{"compound": "amorphous In-Ga-Zn-O (In:Ga:Zn = 4:1:1)", "system": "metal with a share of the trapped electrons at an O vacancy (charge 0)", "method": "HSE06 on r²SCAN geometries", "remark": "such values missed their lab check; a learned potential made the glass; some sites aren't minima in HSE06", "mean abs(C_Q) of ⁷¹Ga for 5 sites with Ga as that atom [MHz]": 16.4, "minimum absolute ⁷¹Ga quadrupolar coupling constant C_Q among 5 sites where that atom is Ga [MHz]": 11.7, "maximum absolute ⁷¹Ga quadrupolar coupling constant C_Q among 5 sites where that atom is Ga [MHz]": 21.4, "⁷¹Ga NMR C_Q magnitude spread (1σ, 5 sites where that atom is Ga) [MHz]": 3.4}
{"compound": "diamond cubic Si", "space_group": "Fd-3m", "system": "interstitial Mg atom (Mgᵢ), energetically preferred configuration in each charge state", "method": "DFT (r2SCAN)", "relaxation volume in charge state 0 [Å3]": 10.1}
{"compound": "gaseous In(SH)", "system": "name: (sulfanyl)indium", "method": "binary-encounter-Bethe (BEB) theory on Hartree-Fock orbitals with an ωB97M-V threshold", "remark": "not checked against measurements", "total electron ionization (EI) cross-section maximum [Å²]": 8.78, "electron energy at which the ionization cross section peaks [eV]": 60}
{"compound": "a-GaZnO (Ga:Zn = 1:1)", "system": "O atom (bonded to 3 Ga; 4.00 Å from the defect) at interstitial H (charge -1; as a hydroxyl; nearest metals Zn at 2.5 Å, Ga at 2.6 Å, Zn at 2.6 Å, Zn at 2.6 Å and Zn at 2.6 Å)", "method": "LAK on r²SCAN geometries", "remark": "such values missed their lab check; a learned potential made the glass; it may ionize in a larger cell; metals trap two of the electrons, and in HSE06 such forms are almost never as stable as charge +1; includes a lasting rearrangement of the glass", "electric quadrupole coupling constant C_Q of the O-17 nucleus [MHz]": 5.42}
{"compound": "cyclo[C(C)CHCHCHCH] adsorbed on Ir(211)", "method": "optB88-vdW//rev-vdW-DF2", "remark": "the same calculation in rev-vdW-DF2 missed its lab check", "formation energy w.r.t. CH₄(g) + H₂(g) [eV]": 5.19}
{"compound": "parallel bilayer of WSi2N4 on MoSi2N4 in AbBcBbA AbBcBbA stacking", "system": "stacking sequence read from the bottom up, capital letters denote anions, lattice-matched by strain", "method": "DFT (LDA)", "remark": "not checked against measurements", "energy relative to AbBcBbA BcCaCcB stacking [meV per unit cell]": 41.49, "van der Waals gap (distance between facing atomic planes) [Å]": 3.622, "electrostatic potential step Δφ across the slab (vacuum above minus below) [mV]": 1.2}
{"compound": "c-In₂O₃", "system": "Be replacing In (BeIn), Wyckoff position 24d, coordinated by 6 O at an average distance of 2.19 Å", "method": "DFT (r2SCAN)", "Bader charge on Be for defect charge state q = +3 [e]": 1.76, "Bader charge on Be for defect charge state q = +2 [e]": 1.76, "Bader charge on Be for defect charge state q = +1 [e]": 1.77, "Bader charge on Be for defect charge state q = -1 [e]": 1.77}
{"compound": "3C-SiC", "space_group": "F-43m", "system": "W replacing Si (WSi), +2 charge state, excluding phonon scattering by free carriers", "method": "r²SCAN + T-matrix and Boltzmann transport", "remark": "this method missed its lab check on dopants that give free carriers; the defect's scattering is probably a little low", "n_defect for a 10% reduction in κL at 300 K [per cm³]": 1.1e+18, "n_defect for a 50% reduction in κL at 300 K [per cm³]": 3.2e+19}
{"compound": "pair of neutral Ge and Bi atoms in vacuum", "system": "most stable electronic state found, E = 0 for the dissociated atoms", "method": "scalar-relativistic LDA", "remark": "not checked against measurements", "interaction potential at an internuclear distance of 0.35 Å [eV]": 9148.4, "interaction potential at an internuclear distance of 0.4 Å [eV]": 6320.5, "interaction potential at an internuclear distance of 0.45 Å [eV]": 4469.1, "interaction potential at an internuclear distance of 0.5 Å [eV]": 3188.6, "interaction potential at an internuclear distance of 0.6 Å [eV]": 1698.8, "interaction potential at an internuclear distance of 0.7 Å [eV]": 976.7}
{"compound": "the gas-phase reaction SiCpMe3 → SiCpMe2 + Me", "method": "a collision-limit estimate on ωB97M(2)//PBE0-D3(BJ)", "remark": "not checked against measurements", "log10 of the upper-bound first-order rate constant (s⁻¹) in the high-pressure limit at 200 °C": -24.4, "log10 of the upper-bound first-order rate constant (s⁻¹) in the high-pressure limit at 300 °C": -16.9, "log10 of the upper-bound first-order rate constant (s⁻¹) in the high-pressure limit at 400 °C": -11.6}
{"compound": "gas-phase reaction MoOCl4 + cyclo[CH2SiH2CH2SiH2] → MoO(CH2SiH2CH2SiH2Cl)Cl3", "system": "second reactant: a molecular model of a carbosilane ring of two Si; surface modeled: a low-k organosilicate", "method": "PBE0-D3(BJ)//ωB97X-D3(BJ)", "remark": "not checked against measurements", "enthalpy change from reactants to products at 298 K [kJ mol⁻¹]": -105.9}
{"compound": "M-phase (P21/c) ZrO₂ (-111) film with 4 layers of metal ions and vacuum on both sides", "system": "no adsorbates", "method": "r²SCAN+rVV10", "remark": "not checked against measurements; the k-mesh can miss a band edge", "mean electron affinity χ of the two faces, referenced to the bulk conduction band minimum [eV]": 3.01}
{"compound": "a-InZnO (In:Zn = 1:1)", "system": "Zn atom (bonded to 5 O; 3.69 Å from the defect) at an O vacancy holding one H (charge -1; as H on metal; the missing O was bonded to 1 In and 3 Zn; nearest metals Zn at 1.8 Å, Zn at 2.1 Å, In at 2.2 Å, Zn at 2.4 Å and Zn at 3.3 Å)", "method": "DFT (r2SCAN)", "remark": "such values missed their lab check; a learned potential made the glass; it may ionize in a larger cell; metals trap two of the electrons, and in HSE06 such forms are almost never as stable as charge +1", "⁶⁷Zn quadrupole coupling C_Q (eQV_zz/h) [MHz]": -16.6, "electric-field-gradient (EFG) asymmetry η": 0.85}
{"compound": "RuAl", "space_group": "Pm-3m", "system": "fully relaxed (112)[-1-11] shear deformation", "method": "DFT (r2SCAN)", "shear-induced dilatation at 21% shear strain [%]": 1.6}
{"compound": "cleavage of the Si–Sn bond by aqueous OH⁻ in the SiH₃-SnH₃ cluster model of SiGeSn", "system": "3 additional explicit waters, etchant concentration 1 mol/L, direct mechanism with no adduct formation, alternative to the lowest-energy path located", "method": "ωB97M-V/C-PCM//B3LYP-D4", "remark": "this method missed its lab check; a structure keeps a stray imaginary mode", "Δ‡G at 25 °C (greatest increase from the reactants or any preceding local minimum) [kJ mol⁻¹]": 49.4}
{"compound": "oxygen interstitial defect in amorphous In-Ga-Zn oxide of metal composition In:Ga:Zn = 3:1:1", "system": "at a site where it rests at charge 0 as a peroxide ion, with O bonded to Ga at 1.95 Å, Zn at 2.14 Å, In at 2.30 Å, and O bonded to Zn at 2.09 Å, In at 2.26 Å, In at 2.43 Å", "method": "hybrid DFT (HSE06)", "remark": "a learned potential made the glass; not checked against measurements, and a related check on crystals missed; a single hole may be bound too weakly; one site in one model; includes a lasting rearrangement of the glass", "defect correlation energy U_eff [eV]": -0.79}